When Sn₃Pb [I4̄2d] is calculated with GAM, the energy of formation is 0.21 eV/atom.